{"compound": "Al2CNTi4", "space_group": "No. 164", "method": "r²SCAN", "electrons per atom (filled shells, N 2p)": 4.1, "band centre from the Fermi level (filled shells, N 2p) [eV]": -5.47}
{"compound": "Mg12Sc", "space_group": "No. 139", "method": "r²SCAN", "states at the Fermi level [per eV per atom]": 0.42}
{"compound": "C15H15NO5", "space_group": "No. 2", "method": "r2SCAN+SOC", "valence spin splitting [meV]": 0.00, "valence spin splitting coefficient α [eV Å]": 0.00, "conduction spin splitting [meV]": 0.00, "conduction spin splitting coefficient α [eV Å]": 0.00}
{"compound": "C3Cr2Th2", "space_group": "No. 12", "method": "r²SCAN", "states at Fermi level with spin-orbit coupling [per eV per atom]": 0.43}